Simulation summary

When Zr2Al3C4 (P63mc) is measured, the shear modulus is 152 GPa (ceramic) and the Young's modulus is 362 GPa (ceramic). r2SCAN meta-GGA gives Zr2Al3C4 (P63/mmc) an elastic shear modulus of 163 GPa and an elastic modulus (E) of 384 GPa.